Simulation summary

Calculations on Cl|Si1Ge2Si1|H at +3% strain with 19×10¹² electrons per cm² with r2SCAN yield a Stark shift of the gap of -24 meV, a gate voltage of 1.11 V and a capacitance-equivalent thickness of 1.74 nm.
With r2SCAN, we obtain for H|Si4Ge2|H at −3% strain with 8×10¹² holes per cm² a Stark shift of the gap of -212 meV.